Calculated properties

formula; system; theory; remark; share of the named motion in the band [%]
α-cristobalite SiO2(101) surface with 4.9 single silanol groups per nm²; "band of the Zn-C stretch of CH2 bonded to C and Zn (mixed with the bend of OH bonded to Hf and Si; one mode per cell) at the reacting site after the step Hf-O-H* + ZnEt2 → Hf-O-ZnEt* + C2H6 (earlier: HfCl4 binds at O-H and loses Cl as HCl, then H2O replaces the grafted group's Cl with OH, releasing HCl (three times)), cell covering 1.6 square nanometres"; r2SCAN+rVV10; "the product may have lower forms; less sure, as it couples to atoms that were held"; 32
β-phase Si3N4 (0001) surface with areal densities of 6.0 NH2/nm² and 6.0 NH/nm²; "band of the rock of NH2 bonded to two Si (one mode per cell) at the reacting site after the step N-MoCl4* + NH3 → N-MoCl3(NH2)* + HCl (earlier: MoCl5 binds at N-H and loses Cl as HCl; one surface proton had also moved), cell covering 1.5 square nanometres"; r2SCAN+rVV10; the product may have lower forms; 75
OH-terminated monoclinic HfO2(001) (7.6 bridging OH nm⁻²); "band of the bend of OH bonded to two Hf (the 2nd highest in wavenumber of 3 such; 3 modes per cell) at the reacting site after the step O-H* + O-MoO2Cl* → (O)2MoO2* + HCl (earlier: MoO2Cl2 binds at O-H and loses Cl as HCl), cell covering 1.1 square nanometres"; r2SCAN+rVV10; the product may have lower forms; 76
bare Ru(0001); band of the rock of CH3 bonded to C (4 modes per cell) at the reacting site after the step ZnEt* → Zn* + Et* (earlier: ZnEt2 dissociates at its bond to Et), 1.0 nm² cell; r2SCAN+rVV10; the product may have lower forms; 70